Computed values

Within HSE06, the vacancy–F complex (V_Ga–F_O) in monoclinic gallia (Ga site with 4 O neighbours at a mean 1.84 Å and O site with 3 Ga neighbours at a mean 1.91 Å, magnetic moment 1 μ_B at q = -1 and 0 μ_B at q = -2, metastable configuration at q = -1) (remark: such values missed their lab check) is found to have a photoluminescence linewidth at 0 K for recombination of a conduction-band electron with the defect in charge state -1 of 0.59 eV.
the aqueous cleavage of the Zr-N bond of Zr(OH)3-NHZr(OH)3 (a cluster model of the oxidised surface of a nitride of Zr) by OH⁻ (3 further explicit waters, etchant at 1 mol/L, hydrolysis) was studied in r2SCAN-D4/SMD//B3LYP-D4 (remark: this method missed its lab check; the change with temperature is unreliable; the metal has fewer neighbors than in many solids, so may react far more easily than its film; the metal may hold too few waters; ωB97M-V's barriers on metals are below measured ones; forms with a further bridge, which can be much lower, were left out), where its base-10 logarithm of the per-bond Eyring rate in s⁻¹ at 80 °C and an etchant concentration of 1 mol L⁻¹ equals 5.3.
An In atom (bonded to 5 O; 3.74 Å from the defect) at an O vacancy with one H 4.3 Å away (charge +1; as H on metal; the missing O was bonded to 3 Ga and 1 Zn; the metals nearest to the vacant site are Ga at 2.1 Å, Zn at 2.2 Å, Ga at 2.4 Å, Ga at 2.5 Å and Ga at 3.1 Å) in amorphous InGaZnO4 of low density (5.53 g/cm³) was studied in LAK on r2SCAN geometries (remark: such values missed their lab check, which had only other elements; a learned potential made the glass; the structure isn't a minimum in HSE06), where its ¹¹⁵In NQCC (C_Q) equals 238 MHz.
Ti(N(CH3)2)2Cl2 on Ti5Si3(0001) with a mixed Si/Ti termination was studied in optB88-vdW//rev-vdW-DF2 (remark: the same calculation in rev-vdW-DF2 missed its lab check), where its binding energy to the surface (negative if bound) equals -3.46 eV and its formation energy relative to Ti(s), CH4(g), NH3(g), HCl(g) and H2(g) equals -3.72 eV.
the protonolysis reaction Sn(CH3)2(OH)2(g) + H2O(g) → Sn(CH3)(OH)3(g) + CH4(g) was studied in CCSD(T)//ωB97X-D3(BJ) (remark: the same calculation in ωB97M-V missed its lab check on activation energies; its basis overbinds saddles with such heavy atoms, so the barrier is probably too low), where its enthalpic barrier at 298 K from infinitely separated reactants along the singlet reaction path equals 127.7 kJ/mol.
Ge on C's site next to interstitial C in C (space group Fd-3m) (charge +1, spin 1/2, about C1 symmetry, nucleus: C with 4 C at 1.52 to 1.56 Å, 2.28 Å from the atom with the most spin) was studied in HSE06, where its principal ¹³C hyperfine coupling constant of smallest magnitude equals 22.3 MHz, its middle principal component of the carbon-13 HFC tensor (ordered by magnitude) equals 23.0 MHz, its ¹³C hyperfine principal value Azz (largest in magnitude) equals 31.5 MHz and its core-polarization contribution to the ¹³C isotropic hyperfine coupling constant equals -2.10 MHz.
Within rev-vdW-DF2, a single Pd_Si defect 4.4 Å beneath the Si-terminated t-WSi2(112) surface is found to have a signed vertical distance of Pd above the clean slab's top atoms of -4.32 Å, a Pd off-centering distance of 0.12 Å, a closest palladium–silicon contact distance of 2.53 Å, a closest palladium–tungsten contact distance of 2.67 Å, a net Bader charge of Pd of -0.68 e and a maximum displacement of the host atoms of 0.37 Å.
Within DD-RSH-CAM, a substitutional Bi impurity at the Se site in wurtzite cadmium(II) selenide (remark: spin-orbit coupling matters here, and is left out; a charge may not be stable; an unsure finite-size correction; this method missed its lab check) is found to have a (+5/+3) charge transition level above the VBM of 0.16 eV and a (+5/+3) charge transition level below the CBM of 1.94 eV.
An O atom (bonded to 4 In; 3.18 Å from the defect) at an O vacancy (charge +2; the missing O was bonded to 4 In; nearest metals In at 2.2 Å, In at 2.2 Å, In at 2.4 Å, In at 2.4 Å and In at 3.0 Å) in amorphous indium zinc oxide with an atomic In:Zn ratio of 5:1 was studied in HSE06 on r2SCAN geometries (remark: such values missed their lab check; a learned potential made the glass), where its ¹⁷O QCC (C_Q) equals 2.91 MHz.
the vapor-phase ligand metathesis of SnCl4 with Ga(CH3)3 giving Sn(CH3)Cl3 and Ga(CH3)2Cl was studied in ωB97M-V//ωB97X-D3(BJ) (remark: not checked against measurements), where its ΔH_rxn at 298 K equals -83.1 kJ/mol, its reaction free energy ΔG at 100 °C and 1 bar equals -89.3 kJ/mol, its reaction free energy ΔG at 200 °C and 1 bar equals -91.1 kJ/mol, its reaction free energy ΔG at 300 °C and 1 bar equals -92.8 kJ/mol and its reaction free energy ΔG at 400 °C and 1 bar equals -94.6 kJ/mol.
A Ga atom (bonded to 4 O; 3.40 Å from the defect) (the lower in shift of 2 such) at an O vacancy holding one H (charge -1; as H on metal; the missing O was bonded to 2 In, 1 Ga and 1 Zn; nearest metals In at 2.1 Å, Zn at 2.1 Å, Ga at 2.3 Å, In at 2.9 Å and Ga at 3.4 Å) in a-InGaZnO (In:Ga:Zn = 2:3:1) was studied in r2SCAN (remark: not checked against measurements; a learned potential made the glass; it may ionize in a larger cell; metals trap two of the electrons, and in HSE06 such forms are almost never as stable as charge +1; without the cell's charged background, about 0.2 eV higher per unit of positive charge; with the core hole its sign may differ), where its initial-state Ga 1s core-level binding energy shift relative to the Ga average in the defect-free film equals -0.04 eV and its change in the atom's initial-state Ga 1s binding energy on introducing the defect equals 0.16 eV.
An O atom (bonded to 2 Ga and 1 Zn at 1.84 to 2.01 Å) in a-InGaZnO (In:Ga:Zn = 1:3:6) (quenched structure 5, no defects) was studied in HSE06 on r2SCAN geometries (remark: such values missed their lab check; a learned potential made the glass), where its ¹⁷O QCC (C_Q) equals 5.61 MHz.
the P penetration TS at TaSi2(10-12) (Si-terminated) (1.0 P atoms per nm², between the lowest-energy surface and subsurface (depth ≤ 2.15 Å) sites) was studied in rev-vdW-DF2 (remark: rough, as the saddle is mainly a motion of other atoms), where its P vib. freq. (fixed host, lower of 2 modes ⊥ to path) equals 266 cm-1 and its higher of the two P vibrational frequencies perpendicular to the path (host atoms fixed) equals 450 cm-1.
Within harmonic transition-state theory on RPBE//rev-vdW-DF2, the reaction SiHCl3* → SiCl3* + H* on Si-terminated tetragonal MoSi2(112) precovered with 16.9 Si per nm² (1.24 nm² cell) (remark: the surface itself rearranges; the layer rearranges into a lower form than its reference; the layer has a lower arrangement that the search missed; counts from the reactant's rearranged layer; may be too fast, as any rise to the separated fragments isn't counted; the reactant is unbound in this method, so this means little) is found to have a log10 kf(200 °C) in s⁻¹ of 7.2, a log10 kf(300 °C) in s⁻¹ of 8.1 and a log10 kf(400 °C) in s⁻¹ of 8.8.
Within PBEsol with a finer k-mesh on r2SCAN+rVV10 geometries, a wurtzite-phase AlN (0001) layer between two grounded Ru (0001) contacts (8 cation planes thick, hcp Ru strained to fit the film, abrupt single-domain model, with 1 N added for each outermost cation at its top interface, polarized toward the top interface) (remark: the same calculation in HSE06 missed its lab check) is found to have an electron Schottky barrier height with polarization pointing away from the interface of 2.63 eV, an electron barrier height for polarization directed toward the interface of 2.70 eV, a p-type SBH (polarization away from the interface) of 1.60 eV and a hole Schottky barrier height with polarization pointing toward the interface of 1.52 eV.
Within RPBE//r2SCAN+rVV10, the reaction O-AlMeCl* + N2H4 → O-AlCl(NHNH2)* + CH4 (co-reactant's ligand exchange; following O-H* + AlMe2Cl → O-AlMeCl* + CH4; the grafted Al is bonded to one O and one OH of the surface) on low-cristobalite SiO2(101) carrying 4.9 single (Q³) SiOH groups per 100 Å² (calculated in a cell of 1.63 square nanometers) (remark: not checked against measurements) is found to have a reaction energy after byproduct desorption, relative to the separated reactants of -0.66 eV, an E_rxn at the preferred site among those considered (non-interacting reactants to non-interacting products) of -0.98 eV, a ΔE (separated reactants → adsorbed products, before desorption) of -0.57 eV and a desorption energy of the gas-phase product of -0.09 eV.
A freestanding (10-10) thin film (t = 3.05 nm) of hexagonal tantalum mononitride (space group P-6m2) (thickness: 24 atomic layers, surfaces: nonequivalent, top termination: Ta) was studied in PBEsol + non-self-consistent spin-orbit coupling on rescaled r2SCAN geometries, where its density of states at the Fermi level equals 0.160 states/(eV atom).
The Zn–Cd complex (Zn_Ga–Cd_Ga) in hexagonal gallium(III) nitride (μ_tot(q = 0) = 2 μB, μ_tot(q = -1) = 1 μB) was studied in HISS (remark: such values missed their lab check), where its vertical photoluminescence energy for electron capture at charge 0 equals 2.84 eV, its Franck-Condon photoionization energy for electron release from charge -1 equals 3.95 eV, its vertical optical emission energy, defect to valence band, charge -1 before capture equals 0.11 eV and its vertical absorption energy for exciting a valence band electron to the defect at charge 0 equals 1.22 eV.
Within r2SCAN, B diffusion along the Σ11 (113)[1-10] symmetric tilt grain boundary in bcc Mo (remark: this method missed its lab check) is found to have a substitutional B energy relative to the most stable B site there of 1.35 eV and an E(B_i) − E(most stable B state there) of 0.00 eV.
a zero-bias MIM junction of FE HfO2(111) (Pca2_1) with Ru(0001) on both sides (6 cation planes thick, hcp Ru strained to fit the film, abrupt single-domain model, polarization counted from cubic fluorite, polarized from bottom to top, with one O vacancy just under cation plane 3 from the bottom (by its place in the cubic fluorite), on a site that is fourfold in the bulk, one per 45 Å², neutral cell) was studied in LDA on r2SCAN+rVV10 geometries (remark: not checked against measurements), where its defect formation energy of the vacancy (chemical potential from O2 at 0 K, no correction applied) equals 6.71 eV.
Within r2SCAN ΔSCF on r2SCAN+rVV10 geometries, an N atom (in H3N2; bonded to 2 H and N, and to Pt of the surface) of the adsorbed product of the step N2H4 → NHNH2* + H* (N2H4 dissociates at a bond to H) on bare Pt(111) (coverage 0.94 per nm²) (remark: not checked against measurements; the program warned about the relaxation's electronic state; the product may have lower forms) is found to have a N 1s CLS (reference: N bonded to 2 H and N in N2H4 gas, adsorbate-free surface WF added) of 0.48 eV, an initial-state contribution to the N 1s core-level shift relative to N bonded to 2 H and N in gas-phase N2H4 (work function of the adsorbate-free surface added) of 4.29 eV and a N 1s binding-energy shift due to final-state screening (relative to N with bonds to 2 H and N in N2H4 vapour, after adding the adsorbate-free surface's work function) of -3.81 eV.
A substitutional Si impurity at the La site in A-type lanthanum(III) oxide (charge 0, spin 1/2, about Cs symmetry, nucleus: La with 7 O at 2.35 to 2.74 Å, 8.64 Å from the atom with the most spin) was studied in r2SCAN on HSE06 geometries (remark: hardly checked against measurements for such a metal; this charge is never the stable one; probably depends on the cell's size; the orbital term is left out, and may be large; the isotropic part lacks core polarization), where its isotropic HFCC for lanthanum-139 equals 12.0 MHz and its anisotropic ¹³⁹La hyperfine coupling constant b (A∥ = a + 2b) equals -0.30 MHz.
Cl atom transfer from adsorbed SiCl2CH3 to the Si-terminated Mo5Si3(110) surface, leaving SiClCH3* was studied in rev-vdW-DF2 (remark: not checked against measurements), where its reaction energy with each species adsorbed separately equals -0.75 eV.
An O atom (bonded to 4 Zn; 3.58 Å from the defect) at interstitial H (charge +1; as a hydroxyl; nearest metals Zn at 2.5 Å, Zn at 2.5 Å, Ga at 2.7 Å, Zn at 2.9 Å and Zn at 3.3 Å) in amorphous Ga-Zn oxide (Ga:Zn = 1:5) was studied in HSE06 on r2SCAN geometries (remark: such values missed their lab check; a learned potential made the glass), where its ¹⁷O QCC (C_Q) equals 2.93 MHz.